DFT results

crystal  space group  case  theory  remark  result
Y3AlTiS7  P63  -  r2SCAN shifted to the HSE06 gap  -  theoretical absorption onset relative to the band gap 0.02 eV; energy at which direct absorption first reaches 10 per micrometre 1.13 eV; absorption coefficient at 589 nm from direct transitions 2.7 per μm; maximum theoretical PV efficiency for a 0.5-micrometer-thick absorber (direct absorption only) 31.1 %
LaFe12B6  R-3m  -  r2SCAN + spin-orbit coupling  -  lanthanum orbital moment m_orb for S ∥ c -0.012 Bohr magnetons; boron orbital moment m_orb for S ∥ c -0.002 Bohr magnetons; lanthanum orbital moment m_orb for S ∥ a -0.019 Bohr magnetons; boron orbital moment m_orb for S ∥ a -0.003 Bohr magnetons
BiAl2Se4  P4/nnc  -  HSE06 + spin-orbit coupling  -  carrier concentration n = p in the undoped material at 900 K 1.8e+15 cm^-3
HgAu2F8  P4/mcc  -  r2SCAN + spin-orbit coupling  -  intrinsic σ/τ at 900 K 5.3e-05 ×10¹⁸ per Ω m s
Hf2CoIr  P4/mmm  193Ir Mössbauer spectrum  r2SCAN  -  quadrupole splitting ΔEQ of Ir -2.90 mm/s; principal EFG component Vzz at the Ir site -18.8 ×10²¹ V/m²; asymmetry parameter of the electric field gradient at Ir 0.00
ordered Ge0.25Si0.75O2  P3_221  aluminum substituting for silicon (Al(Si)), 6c site (0.23, 0.5, 0.68), most favorable growth conditions for this defect  r2SCAN with HSE06 band edges  further charges may be stable  ΔHf (EF = E_VBM + Eg/2) 0.80 eV
NiRh2Pt  I-4m2  -  r2SCAN  -  principal EFG component Vzz at the Pt site 1.36 ×10²¹ V/m²; asymmetry parameter of the electric field gradient at Pt 0.00
LaAuZnGa2  I-4m2  -  r2SCAN  -  principal EFG component Vzz at the Au site -9.68 ×10²¹ V/m²; asymmetry parameter of the electric field gradient at Au 0.00